Simulation summary

K7Fe4Te8 in No. 9 / r2SCAN+rVV10 / volume magnetization μ_0M 0.13 T
CdSnVF6 in No. 163 / r2SCAN+U / volume magnetization μ_0M 0.25 T
Tl3WI2Cl6 in No. 2 / r2SCAN+U+rVV10 / volume magnetization μ_0M 0.031 T / P(E_F) 62 %
Ba3PdIn in No. 12 / DFT (r2SCAN) / volume magnetization μ_0M 0.007 T / P(E_F) -23 %
Cu3(P2O7)2 in P21/c / DFT (r2SCAN) / volume magnetization μ_0M 0.045 T / P(E_F) -100 %
Rb2HgAcF8 in P-1 / DFT (r2SCAN) / volume magnetization μ_0M 0.052 T
Ti4Ni3Pd in R-3m / DFT (r2SCAN) / volume magnetization μ_0M 0.25 T / P(E_F) 29 %
Cs2AcPu3O12 in No. 12 / r2SCAN+U / volume magnetization μ_0M 0.18 T
HfCrAl5 in No. 123 / DFT (r2SCAN) / volume magnetization μ_0M 0.26 T / P(E_F) -18 %
Ba5PtN in No. 15 / DFT (r2SCAN) / volume magnetization μ_0M 0.007 T / P(E_F) -14 %
Sc2MnCo2 in No. 71 / DFT (r2SCAN) / volume magnetization μ_0M 0.60 T / P(E_F) -39 %
YVFe4 in No. 216 / DFT (r2SCAN) / volume magnetization μ_0M 0.80 T / P(E_F) -54 %
Nb3P6TeO24 in No. 146 / DFT (r2SCAN) / volume magnetization μ_0M 0.024 T
GdNi5 in No. 191 / DFT (r2SCAN) / volume magnetization μ_0M 0.76 T / P(E_F) 56 % [experiment: saturation moment per atom = 1.02 μB (CaCu5 type, 1.4 K)]
MnAmSbO6 in No. 163 / r2SCAN+U / volume magnetization μ_0M 0.91 T
KEu4F10 in No. 87 / DFT (r2SCAN) / volume magnetization μ_0M 1.30 T / P(E_F) 100 %
Ni3AuC in No. 221 / DFT (r2SCAN) / volume magnetization μ_0M 0.19 T / P(E_F) 31 %
La4GeSiN in No. 63 / DFT (r2SCAN) / volume magnetization μ_0M 0.020 T / P(E_F) 23 %
Na2UHf2Se6 in No. 12 / r2SCAN+rVV10 / volume magnetization μ_0M 0.15 T / P(E_F) -4 %
CdNpTiO6 in No. 163 / DFT (r2SCAN) / volume magnetization μ_0M 0.099 T
Ag2FeTeO6 in No. 14 / r2SCAN+U / volume magnetization μ_0M 0.10 T / P(E_F) -100 %
CsCu2GeF8 in No. 12 / DFT (r2SCAN) / volume magnetization μ_0M 0.065 T
SrVMnP2 in No. 119 / DFT (r2SCAN) / volume magnetization μ_0M 0.24 T / P(E_F) -95 %
Mn3Fe(PO4)4 in No. 6 / r2SCAN+U / volume magnetization μ_0M 0.042 T
Fe3F8·2H2O in No. 2 / r2SCAN+U / volume magnetization μ_0M 0.25 T
Y2Ru2Zn in No. 15 / DFT (r2SCAN) / volume magnetization μ_0M 0.085 T / P(E_F) -7 %
Cs2RbNiCl6 in No. 225 / r2SCAN+U+rVV10 / volume magnetization μ_0M 0.038 T / P(E_F) 100 %
Rb2InPuCl6 in No. 14 / r2SCAN+rVV10 / volume magnetization μ_0M 0.18 T
Yb2FeAl3 in No. 166 / DFT (r2SCAN) / volume magnetization μ_0M 0.25 T / P(E_F) 6 %
Y4Co7Si6 in No. 229 / DFT (r2SCAN) / volume magnetization μ_0M 0.022 T / P(E_F) 22 %
Co4Pt in No. 87 / DFT (r2SCAN) / volume magnetization μ_0M 1.58 T / P(E_F) -73 %
KBa4F10 in I4/m / DFT (r2SCAN) / volume magnetization μ_0M 0.039 T / P(E_F) -99 %